{"formula": "HiPr-amd adsorbed on Al-terminated NiAl(100)", "case": "HiPr-amd: N,N'-diisopropylacetamidine", "xc": "rev-vdW-DF2", "remark": "this method missed its lab check on binding energies", "harmonic free energy of adsorption at 10 Pa and 200 °C [eV]": -1.11, "harmonic free energy of adsorption at 10 Pa and 300 °C [eV]": -0.77, "harmonic free energy of adsorption at 10 Pa and 400 °C [eV]": -0.43}
{"formula": "CpH adsorbed on Al/Ru-terminated RuAl(110)", "xc": "rev-vdW-DF2", "remark": "this method missed its lab check on binding energies", "harmonic free energy of adsorption at 10 Pa and 200 °C [eV]": -0.72, "harmonic free energy of adsorption at 10 Pa and 300 °C [eV]": -0.44, "harmonic free energy of adsorption at 10 Pa and 400 °C [eV]": -0.17}